r²SCAN+rVV10 run on RuAl (110)/B-terminated YB2 (0001) (aluminium diboride structure) finished: interfacial cleavage energy = 5.57 J/m2, effective work of adhesion min(W_sep, 2γ_metal) = 5.40 J/m2, Young contact angle θY = 0 °, vertical distance across the interface = 1.68 angstrom